compound & case & functional & remark & ZPVE term in ΔEr (sep. reactants → sep. products) [eV] \\
\hline
hydrogen-terminated silicon (111) with one Si-H bond per top-layer atom & etch step (*Si)3Si• + Br2(g) → (*Si)3SiBr + Br(g) (the dangling bond taking Br from Br2), computational cell spanning 1.15 nm² in the surface plane & r2SCAN+rVV10 & without the halogen atom's spin-orbit coupling & 0.01 \\